Compound & Symmetry & Method & Remark & Result \\
\hline
Pd$_{5}$Tl$_{3}$ (010) & Cmcm & DFT-r2SCAN & - & surface energy 0.98 J m⁻² \\
CuTcO$_{4}$ (010) & Pbcn & r2SCAN+U+rVV10 & - & surface energy 0.31 J m⁻² \\
VW$_{6}$MnZn$_{8}$Al$_{16}$ & P2/m & r2SCAN+rVV10 & the magnetic order is undecided & maximum local moment m$_{max}$ 3.08 μB; μ_0M_s 0.06 T; abs(P(E$_{F}$)) 28 %; energetic preference for ferromagnetism over the lowest-lying alternative ordering 2 meV per magnetic atom \\
Hf$_{2}$TaOs (110) & Fm$\bar{3}$m & DFT-r2SCAN & - & surface energy 2.18 J m⁻² \\
Mg$_{16}$NiTi$_{15}$O$_{48}$ & R3 & DFT-r2SCAN & - & formation energy from the elements -3.12 eV per atom \\
Mn$_{3}$As & Cmcm & DFT-r2SCAN & - & formation energy from the elements -0.28 eV per atom \\
NiSnGe$_{2}$As$_{4}$ (112) & I$\bar{4}$2m & DFT-r2SCAN & - & r2SCAN-calculated energy of nondissociative adsorption of H$_{2}$ -0.19 eV \\
CoMn$_{2}$AuO$_{6}$ & C2/m & r2SCAN+U & - & density ρ 6.04 g cm⁻³; energy relative to competing phases 80 meV per atom \\